Calculated properties

| Crystal | Symmetry | Case | Functional | Calculated band gap [eV] |
|---|---|---|---|---|
| Ta4Pd | No. 69 | (010) surface plane, 6.7 Å thick film | r2SCAN+SOC | 0.00 |
| uranium borocarbide | No. 63 | (100) surface plane, 7.2 Å thick film | SG4 | 0.00 |
| RbCu2I3 | No. 62 | (100) surface plane, 13.9 Å thick film | PBEsol+D3(BJ) | 2.09 |
| LiNbSe3 | No. 148 | - | HSE06 | 1.25 |
| ScNbPt2Sn2 | Pmn21 | (100) surface, 4.4 Å film | r²SCAN | 0.17 |
| Hf5NbFe4 | P4/mmm | (101) surface, 12.2 Å film | GGA-PBEsol | 0.00 |
| TiNbMoCo | No. 44 | - | HSE06 | 0.00 |
| Sn2GeSi | P-3m1 | (10-10) surface, 14.6 Å film, hydrogen-capped | HSE06 | 0.00 |
| Ga2AlAsTeS2 | No. 8 | - | LDA | 0.00 |
| La3In2 | No. 71 | (010) surface plane, 7.4 Å thick film | GGA-PBEsol | 0.00 |
| SrPb2Te2Se | No. 12 | - | HISS | 1.90 |
| V5Se4 | No. 87 | - | HSE06 | 0.00 |